Compound & Space group & Method & Average volume per atom [Å^3/atom] \\
\hline
cubic Cs$_{2}$SiCl$_{6}$ & Fm-3m & LDA & 26 \\
Ti-Cr-Ru compound TiCrRu6 & P4/mmm & HSE & 13 \\
orthorhombic Ta$_{4}$Pt & Fmmm & r²SCAN & 17 \\
cubic KNa$_{2}$Sb & Fm-3m & GGA-PBEsol & 28 \\
rhombohedral Ru$_{2}$CoCu & R-3m & PET-OMat-S (machine-learned potential) & 13 \\
pyrochlore Lu2Hf2O7 & Fd-3m & SevenNet-l3i5 (machine-learned potential) & 13 \\
Mg2In3GaO8 & R-3m & GGA-PBEsol & 12 \\
monoclinic Pb$_{5}$Se$_{4}$Te & C2/m & PET-OMAD-S (machine-learned potential) & 29 \\